Calculated properties

We ran PET-OMat-S (machine-learned potential) on the B1 LuSe(110) surface (15.9 Å thin film) and found that its E_surf is 0.59 J/m2.
When the gamma-Nb4N3(100) surface in I4/mmm (10.9 Å thin film) is calculated with PBEsol, the E_surf is 1.85 J/m2.